DFT results

ordered Hf2CrZn0.5Cd0.5 in Pmmm, SL with (m, n) = (2, 2) / DFT (r2SCAN) / density 11.47 g/cm³ / mean distance to the nearest neighbour 2.799 Å / lattice constant a 3.272 Å / lattice constant b 6.748 Å / lattice constant c 13.06 Å / mean distance from Zn to its 14 nearest neighbours 3.091 Å
MoTeSeF in P2/m, SL with (m, n) = (1, 1) / DFT (r2SCAN) (remark: doubtful: the cells may differ in a second way, such as a distortion that only some of them made, so their differences needn't come from the stated change) / density 7.264 g/cm³ / mean distance to the nearest neighbour 2.531 Å / mean distance from Te to its nearest neighbour 2.471 Å / mean distance from Se to its nearest neighbour 2.531 Å
ordered HfSnSSe2.5Te0.5 in P3m1, SL with (m, n) = (2, 2) / r2SCAN+D3(BJ) / density 6.394 g/cm³ / mean distance to the nearest neighbour 2.662 Å / lattice constant a 3.772 Å / lattice constant c 24.89 Å / mean distance from Sn to its 6 nearest neighbours 2.674 Å / mean distance from Hf to its 6 nearest neighbours 2.687 Å
NbTiWCo in P4mm / DFT (r2SCAN) / density 10.58 g/cm³ / mean distance to the nearest neighbour 2.679 Å / lattice constant a 3.135 Å / lattice constant c 6.128 Å / mean distance from W to its 14 nearest neighbours 2.888 Å
Cu3In in P63/mmc / DFT (r2SCAN) / density 9.122 g/cm³ / mean distance to the nearest neighbour 2.600 Å / lattice constant a 5.483 Å / lattice constant c 4.272 Å / mean distance from In to its 12 nearest neighbours 2.733 Å
TaMoRhCu5 in Amm2, 1 + 1 superlattice / DFT (r2SCAN) / density 10.99 g/cm³ / mean distance to the nearest neighbour 2.569 Å / lattice constant a 4.228 Å / lattice constant b 5.502 Å / lattice constant c 9.064 Å / mean distance from Mo to its 12 nearest neighbours 2.652 Å
La2Au8InAg in P-4m2, SL with (m, n) = (2, 2) / DFT (r2SCAN) / density 13.75 g/cm³ / mean distance to the nearest neighbour 2.943 Å / lattice constant a 5.604 Å / lattice constant c 15.97 Å / mean distance from Ag to its 16 nearest neighbours 3.312 Å / mean distance from In to its 16 nearest neighbours 3.347 Å
Sc2NiRuGa2 in Pmma, SL with (m, n) = (1, 1) / DFT (r2SCAN) / density 6.848 g/cm³ / mean distance to the nearest neighbour 2.631 Å / lattice constant a 5.190 Å / lattice constant b 5.162 Å / lattice constant c 7.043 Å / mean distance from Ru to its 12 nearest neighbours 2.785 Å
YCoFeSiGe in P-4m2, SL with (m, n) = (1, 1) / DFT (r2SCAN) / density 6.695 g/cm³ / mean distance to the nearest neighbour 2.425 Å / lattice constant a 3.943 Å / lattice constant c 9.712 Å / mean distance from Ge to its 5 nearest neighbours 2.364 Å / mean distance from Si to its 5 nearest neighbours 2.311 Å
ordered Ba0.5Sr0.5CdSb2 in P4mm, SL with (m, n) = (1, 1) / DFT (r2SCAN) / density 6.233 g/cm³ / mean distance to the nearest neighbour 3.149 Å / lattice constant a 4.531 Å / lattice constant c 12.16 Å / mean distance from Ba to its 12 nearest neighbours 3.772 Å / mean distance from Sr to its 12 nearest neighbours 3.649 Å
LiCu2Pd2In in P-4m2, 2 + 2 superlattice / DFT (r2SCAN) / density 8.202 g/cm³ / mean distance to the nearest neighbour 2.611 Å / lattice constant a 5.165 Å / lattice constant c 7.007 Å / mean distance from Cu to its 6 nearest neighbours 2.497 Å / mean distance from Pd to its 6 nearest neighbours 2.602 Å
SrZrAs2 in P63/mmc / DFT (r2SCAN) / density 5.458 g/cm³ / mean distance to the nearest neighbour 2.853 Å / lattice constant a 4.035 Å / lattice constant c 14.18 Å / mean distance from Sr to its 6 nearest neighbours 3.101 Å
MgRuZn in Amm2 / DFT (PBEsol) / density 7.266 g/cm³ / mean distance to the nearest neighbour 2.707 Å / lattice constant a 4.441 Å / lattice constant b 2.746 Å / lattice constant c 14.30 Å / mean distance from Ru to its 12 nearest neighbours 2.738 Å
Mo2AlN in P-6m2 / DFT (r2SCAN) / density 7.591 g/cm³ / mean distance to the nearest neighbour 2.324 Å / lattice constant a 2.825 Å / lattice constant c 7.369 Å / mean distance from Al to its 12 nearest neighbours 2.802 Å
Hg4SrBi2 in R-3m / DFT (r2SCAN) / density 10.29 g/cm³ / mean distance to the nearest neighbour 3.132 Å / lattice constant a 5.324 Å / lattice constant c 25.80 Å / mean distance from Bi to its 11 nearest neighbours 3.388 Å
Ta4VWMn2 in P4/mmm, SL with (m, n) = (1, 1) / DFT (r2SCAN) / density 14.52 g/cm³ / mean distance to the nearest neighbour 2.688 Å / lattice constant a 3.111 Å / lattice constant c 12.62 Å / mean distance from W to its 8 nearest neighbours 2.762 Å / mean distance from V to its 8 nearest neighbours 2.731 Å
ordered IrRh2Al1.5Ga1.5 in Pmmm, SL with (m, n) = (2, 2) / DFT (r2SCAN) / density 11.18 g/cm³ / mean distance to the nearest neighbour 2.588 Å / lattice constant a 2.995 Å / lattice constant b 8.992 Å / lattice constant c 11.98 Å / mean distance from Ga to its 8 nearest neighbours 2.601 Å
Hf4GaGe in P4/mbm, SL with (m, n) = (2, 2) / DFT (r2SCAN) / density 12.29 g/cm³ / mean distance to the nearest neighbour 2.755 Å / lattice constant a 6.646 Å / lattice constant c 10.48 Å / mean distance from Ge to its 10 nearest neighbours 2.797 Å / mean distance from Ga to its 10 nearest neighbours 2.790 Å
TaTi in Pmma, SL with (m, n) = (2, 2) / DFT (r2SCAN) / density 10.68 g/cm³ / mean distance to the nearest neighbour 2.716 Å / lattice constant a 8.169 Å / lattice constant b 2.759 Å / lattice constant c 9.467 Å / mean distance from Ti to its 11 nearest neighbours 2.922 Å
MoWBC2 in Imm2, SL with (m, n) = (1, 1) / DFT (r2SCAN) / density 11.21 g/cm³ / mean distance to the nearest neighbour 1.878 Å / lattice constant a 2.847 Å / lattice constant b 3.269 Å / lattice constant c 10.02 Å
InGaAl2N3P in R3m, 1 + 1 superlattice / DFT (r2SCAN) / density 4.597 g/cm³ / mean distance to the nearest neighbour 1.997 Å / lattice constant a 3.086 Å / lattice constant c 40.94 Å / mean distance from Ga to its nearest neighbour 1.912 Å / mean distance from In to its nearest neighbour 2.236 Å
Ti2AgAu in Pmm2, SL with (m, n) = (3, 3) / DFT (r2SCAN) / density 9.764 g/cm³ / mean distance to the nearest neighbour 2.830 Å / lattice constant a 2.960 Å / lattice constant b 13.90 Å / lattice constant c 4.967 Å / mean distance from Ag to its 12 nearest neighbours 2.894 Å
Re2AlGaSi2 in P21/m, 2 + 2 superlattice / DFT (r2SCAN) / density 10.73 g/cm³ / mean distance to the nearest neighbour 2.565 Å / lattice constant a 6.364 Å / lattice constant b 3.182 Å / lattice constant c 8.030 Å / β of the conventional cell 90.10 °
ordered MgSe0.5S0.5 in Pmc21, SL with (m, n) = (1, 1) / hybrid DFT (HSE06) / density 2.721 g/cm³ / mean distance to the nearest neighbour 2.480 Å / lattice constant a 4.123 Å / lattice constant b 7.140 Å / lattice constant c 6.618 Å / mean distance from Se to its 4 nearest neighbours 2.564 Å